crystal	symmetry	functional	E_form [eV per atom]
ordered Ga0.5Al0.5As0.75P0.25	#160	DFT-LDA	-0.43
intermetallic CoNi2	#139	DFT (PBEsol)	-0.01
magnesium cadmium oxide Mg6CdO7	#166	WC	-2.70
In4AlPSb4	R3m	PET-MAD-S 1.6 (machine-learned potential)	-0.23